Simulation summary

S absorbed interstitially below the stepped Rh(211) surface, 1.4 S/nm², most stable site at a depth of 2.15–4.3 Å | rev-vdW-DF2 (remark: metastable, as a structure with a displaced host atom lies lower) | height h of S above the top atoms of the bare surface -3.63 Å | d_min(S–Rh) 2.14 Å | net charge on sulfur (Bader partitioning) -0.13 e
TaAl3 [I4/mmm], D022 structure, in biaxial tension in (110), equal strains in the plane, free along its normal | r2SCAN | Ta-Al bond length (most elongated bond) under a biaxial strain of 10% 2.981 Å | Ta-Al bond length (most elongated bond) under a biaxial strain of 12% 3.036 Å
F absorbed interstitially just under the (111) surface of Cu, fluorine overlayer of 5.9 atoms/nm² (3 per cell), most loosely bound atom at its most stable interstitial site 2.15–4.3 Å deep, others left adsorbed | RPBE on rescaled rev-vdW-DF2 geometries (remark: the same calculation in rev-vdW-DF2 missed its lab check on pure metals; a host atom moved far off its site; metastable, as a structure with a displaced host atom lies lower) | energy referenced to fluorine adsorbed on the surface 2.69 eV
amorphous oxide with a metal composition of In:Ga:Zn = 10:1:1, In atom (bonded to 5 O at 2.03 to 2.42 Å), quenched structure 6, no defects | r2SCAN (remark: such values missed their lab check, which had only other elements; a learned potential made the glass) | ¹¹⁵In C_Q -330 MHz | quadrupolar asymmetry 0.12
aminated m-HfO2(001) carrying 3.8 μ2-NH2 and 3.8 μ2-OH per nm², band of the antisymmetric N-H stretch of NH2 bonded to two Hf (one mode per cell) at the reacting site before the step N-H* + SiMe3(NMe2) → N-SiMe3* + HNMe2, cell area 1.1 nm² | PBEsol (remark: not checked against measurements; rough, from few k-points) | total in-plane IR intensity per cell (both components added) 3.9 km/mol
Mo_Al in NiAl(100) (Al termination, depth 2.9 Å) | RPBE on rescaled rev-vdW-DF2 geometries (remark: the same calculation in rev-vdW-DF2 missed its lab check on pure metals) | E_seg (vs. equivalent site 5.7 Å deep, negative when this site is preferred) -0.20 eV
4H-SiC [P63mc], Cl on C's site next to interstitial O, 4H polytype, charge +1, Cs symmetry, local vibrational mode: the only one, an asymmetric Si-O-Si stretch | PBEsol at r2SCAN's lattice (remark: the structure may be metastable in r2SCAN; may depend on the cell's size and k-points) | harmonic frequency 1053 cm-1
zinc-blende ZnS [F-43m], interstitial Ti | r2SCAN with HSE06 band edges (remark: a lower state may be missing; such peaks were too low in GaN) | peak emission energy Eem for hole capture at charge +1 (if radiative) 1.47 eV